Within r²SCAN, the (061) surface of SrRuSi2 (space group Cmcm) is found to have a work function of 3.66 eV.

Within r2SCAN+rVV10, Cs8Rb2AgCu4Nb4AsTe20 (space group C2) is found to have an energy of formation of -0.74 eV/atom.